Simulation summary

Calculations on tetragonal BaLaO$_{2}$Br (I4mm) with DFT (r2SCAN) yield an orientationally averaged effective hole mass (harmonic average) of 3.274 m0, an elastic modulus C$_{11}$ of 93.03 GPa, an elastic modulus C$_{12}$ of 26.44 GPa, an elastic modulus C$_{13}$ of 16.51 GPa and an elastic modulus C$_{33}$ of 46.36 GPa.

Calculations on orthorhombic ordered CrSeCl$_{0.5}$I$_{0.5}$ (Pmm2) (+3% biaxial (001) strain at constant perpendicular cell length) with DFT (r2SCAN) yield a net magnetization of 1.00 μB/atom.

With hybrid DFT (HSE06), we obtain for Ag2CuAl3 (P4/mmm) (on the lattice of Rh2CuAl3) a theoretical band gap E$_{g}$ of 0.00 eV.

With HSE06+D3, we obtain for orthorhombic CH$_{4}$N$_{2}$S (thiourea) (Pmc2$_{1}$) (at 2 GPa) a mean atomic volume of 9.5 Å3/atom.

Calculations on tetragonal Co$_{2}$Ru$_{10}$Mo$_{3}$Ta (I4/mmm) with DFT (r2SCAN) yield a mean atomic volume of 13.8 Å3/atom.

With r2SCAN+D3(BJ), we obtain for C18H16Cl2N4O2Se2 (P-1) an enthalpy of formation of -0.17 eV/atom.

With DFT-PBEsol, we obtain for VAg8 (I4/mmm) (spins alternating (110) planes) a net magnetization of 0.00 μB/atom.

Calculations on tetragonal Al$_{4}$NiPtCu$_{2}$ (P4/mmm) with DFT (r2SCAN) yield a density of states N(E) averaged over approximately E$_{F}$ ± 0.4 eV of 0.226 states/eV per atom.

Calculations on rhombohedral SbGaSeTe$_{2}$ (R3m) (at 1 GPa) with r2SCAN+D3(BJ) yield a cell parameter a of 4.034 Å, a unit-cell edge length c of 29.01 Å, a crystal density of 6.407 g/cc, an average nearest-neighbor distance ⟨d$_{NN}$⟩ of 2.823 Å, a d$_{min}$(Sb–first shell) of 2.932 Å and a largest Sb–ligand distance in the first coordination shell of 2.960 Å.

With DFT (r2SCAN), we obtain for rhombohedral VAuF$_{6}$ (R-3) (+1% axial strain in the [0001] direction) an energy relative to the unstrained structure of -0.006 meV per atom and a uniaxial tensile stress (negative in compression) of 0.161 GPa.

With PET-OMat-S (machine-learned potential), we obtain for SrPdGa (P-62m) an enthalpy of formation of -0.61 eV/atom.

Calculations on orthorhombic AlAgMg$_{2}$S$_{4}$ (Aem2) with PET-MAD-S 1.6 (machine-learned potential) yield a mean atomic volume of 22.0 Å3/atom.

Calculations on tetragonal AlNi$_{2}$Ti (P4/mmm) with BEEF-vdW (remark: without LO-TO splitting) yield a top zone-centre optical mode of 343 cm^-1.

Calculations on Hf3PtS8 (P-3m1) with HSE06+D3 yield a cell parameter a of 3.589 Å, a unit-cell edge length c of 23.32 Å, a crystal density of 6.301 g/cc and an average nearest-neighbor distance ⟨d$_{NN}$⟩ of 2.491 Å.

Calculations on Ca6SnSiO2 (P4/mmm) (P4/mmm order with 33% unlike pairs) with DFT (r2SCAN) yield a configurational energy (Fm-3m ordering taken as zero) of -3.783 meV per atom.

Calculations on tetragonal ScYSe (P4/nmm) ((001)-plane biaxial strain: +1.6%) with LAK yield a density of states N(E) averaged over approximately E$_{F}$ ± 0.2 eV of 0.744 states/eV per atom.

With CHGNet 0.3.0 (machine-learned potential), we obtain for rhombohedral GaMn$_{2}$VO$_{6}$ (R3) a mean atomic volume of 10.7 Å3/atom.

Calculations on monoclinic ordered Sn$_{0.5}$Ge$_{0.5}$C$_{2}$ (Cm) with MS1 yield a density of states N(E) averaged over approximately E$_{F}$ ± 0.2 eV of 0.173 states/eV per atom.

Calculations on cubic RuTiSrBaO$_{6}$ (F-43m) (+3% axial strain in the [111] direction) with r2SCAN+D3(BJ) yield a density of states N(E) averaged over approximately E$_{F}$ ± 0.2 eV of 0.217 states/eV per atom, a spin polarization near E$_{F}$ of -100 %, a highest spin moment of any atom of 1.250 μB, an energy relative to the unstrained structure of 8.804 meV per atom and a uniaxial tensile stress (negative in compression) of 7.617 GPa.

With DFT (r2SCAN), we obtain for tetragonal ordered Sr$_{0.5}$Ca$_{0.5}$Te$_{2}$ (P4/nbm) a median of the energy distribution of optical transitions of 3.734 eV.

Calculations on tetragonal Ga$_{8}$CoLu$_{2}$ (P4/mmm) with MS2 yield a density of states N(E) averaged over approximately E$_{F}$ ± 0.4 eV of 0.332 states/eV per atom.

Calculations on trigonal Al$_{5}$InAs$_{3}$P$_{3}$ (P3m1) with MS1 yield a mean atomic volume of 22.7 Å3/atom.

Calculations on tetragonal ordered Cd$_{0.5}$Zn$_{0.5}$Te (P-4m2) (+2% axial strain in the [110] direction) with DFT (r2SCAN) yield an orientationally averaged effective hole mass (harmonic average) of 0.224 m0, a median of the energy distribution of optical transitions of 4.634 eV, an energy relative to the unstrained structure of 1.168 meV per atom and a uniaxial tensile stress (negative in compression) of 0.645 GPa.

Calculations on monoclinic ordered RbTe$_{0.75}$Se$_{0.25}$ (Pm) with DFT (LDA) yield a theoretical minimum direct energy gap of 0.800 eV.